First-principles data

Crystal, Symmetry, Case, Functional, Result, measured
BaMoO4, "Cmcm, orthorhombic", -, evGW@r²SCAN, "computed direct gap Eg,dir 7.443 eV", "BaMoO4 (scheelite, I41/a): optical gap 4.47 eV (powder, ball-milled 30 min at 850 rpm, crystallite size 27 nm, UV-Vis absorption)"
TlCdRhCl6, "P312, trigonal", under biaxial strain of -1% in the (10-10) plane, GW (G0W0 from PBEsol), "computed direct gap Eg,dir 3.326 eV", -
ZrTiSnS6, "P3m1, trigonal", constrained to the ZrTiSnSe6 lattice, vdW-DF3-opt1, "computed direct gap Eg,dir 0.602 eV", -
PbGe2Br6, C2/m, -, DD-r²SCANH, "computed direct gap Eg,dir 5.638 eV", -
SrNiF6, "R-3m, rhombohedral", pressure: 16 GPa, DFT-PBEsol, "computed direct gap Eg,dir 1.430 eV", -
CdHfN2, "R-3m, rhombohedral", constrained to the MgHfN2 lattice, M06, "computed direct gap Eg,dir 4.474 eV", -
ordered Ga0.4Al0.6As, "Cm, monoclinic", -0.8% uniaxial deformation along [100], HSE03, "computed direct gap Eg,dir 1.965 eV; E_strain 0.610 meV/atom; σ (uniaxial, tension positive) -1.061 GPa", -
BaHOBr, "P63mc, hexagonal", -, DFT-HSE06, "computed direct gap Eg,dir 5.849 eV", -
RbZn4P2As, "P4/mmm, tetragonal", -, DD-r²SCANH, "computed direct gap Eg,dir 1.109 eV", -
Ga5AlP6, "P31m, trigonal", -, AM05, "computed direct gap Eg,dir 1.479 eV", -
Al3P2Bi, P-4m2, -, r²SCAN0, "computed direct gap Eg,dir 1.608 eV", -
ZrRu2Si, "Fm-3m, cubic", -, DFT (LDA), "computed direct gap Eg,dir 0.351 eV", -